First-principles data

DFT (r2SCAN) run on ordered Hf₀.₅Ti₀.₅O₂ (space group P2₁2₁2) finished: separation between the self-trapped electron level and the bottom of the conduction band = 1.26 eV, electron self-trapping energy = 0.48 eV
DFT (r2SCAN) run on CuNbO₃ (space group C2/m) finished: separation between the self-trapped electron level and the bottom of the conduction band = 0.53 eV, electron self-trapping energy = 0.23 eV, Cu-site electron polaron level below the conduction band edge = 0.00 eV
DFT (r2SCAN) run on orthorhombic bismuth orthoniobate finished: separation between the self-trapped electron level and the bottom of the conduction band = 0.90 eV, electron self-trapping energy = 0.25 eV, E_ST (electron localised on a metal or metalloid) = 0.25 eV
r2SCAN+rVV10 run on ZrGeO₄ (zirconium orthogermanate) (space group I4₁/a) finished: separation between the self-trapped electron level and the bottom of the conduction band = 1.07 eV, electron self-trapping energy = 0.30 eV
DFT (r2SCAN) run on Lu₆WO₁₂ (space group R3̄) finished: separation between the self-trapped electron level and the bottom of the conduction band = 1.71 eV, electron self-trapping energy = 0.81 eV, Lu-site electron polaron level below the conduction band edge = 0.00 eV
DFT (r2SCAN) run on β-magnesium molybdate finished: separation between the self-trapped electron level and the bottom of the conduction band = 2.04 eV, electron self-trapping energy = 0.89 eV, E_ST (electron localised on a metal or metalloid) = 0.89 eV
DFT (r2SCAN) run on CaTi₂O₅ (space group Pmmn) finished: separation between the self-trapped electron level and the bottom of the conduction band = 0.64 eV, electron self-trapping energy = 0.15 eV, Ti-site electron polaron level below the conduction band edge = 0.64 eV
DFT (r2SCAN) run on monoclinic zinc tungsten oxide finished: separation between the self-trapped electron level and the bottom of the conduction band = 0.68 eV, electron self-trapping energy = 0.10 eV
DFT (r2SCAN) run on NaBa₃NbO₆ (space group R3̄c) finished: separation between the self-trapped electron level and the bottom of the conduction band = 1.21 eV, electron self-trapping energy = 0.34 eV
DFT (r2SCAN) run on Li₄Zr₃O₈ (space group P2/c) finished: separation between the self-trapped electron level and the bottom of the conduction band = 1.53 eV, electron self-trapping energy = 0.30 eV, Zr-site electron polaron level below the conduction band edge = 1.53 eV
DFT (r2SCAN) run on Zn₂Te₃O₈ (space group C2/c) finished: separation between the self-trapped electron level and the bottom of the conduction band = 2.72 eV, electron self-trapping energy = 1.03 eV, E_ST (electron localised on a metal or metalloid) = 1.03 eV
DFT (r2SCAN) run on Al₂SeO₆ (space group Pnnm) finished: separation between the self-trapped electron level and the bottom of the conduction band = 2.48 eV, electron self-trapping energy = 1.11 eV
DFT (r2SCAN) run on Sn₂(PO₄)Cl (stannous chlorophosphate) (space group Ama2) finished: separation between the self-trapped electron level and the bottom of the conduction band = 2.52 eV, electron self-trapping energy = 0.83 eV
DFT (r2SCAN) run on scheelite-type barium molybdate(VI) (space group I4₁/a) finished: separation between the self-trapped electron level and the bottom of the conduction band = 1.95 eV, electron self-trapping energy = 0.87 eV
DFT (r2SCAN) run on scheelite SrWO4 (space group I41/a) finished: separation between the self-trapped electron level and the bottom of the conduction band = 2.00 eV, electron self-trapping energy = 0.87 eV, W-site electron polaron level below the conduction band edge = 2.00 eV
DFT (r2SCAN) run on Ti₃SnO₈ (space group Immm) finished: separation between the self-trapped electron level and the bottom of the conduction band = 0.82 eV, electron self-trapping energy = 0.13 eV, E_ST (electron localised on a metal or metalloid) = 0.13 eV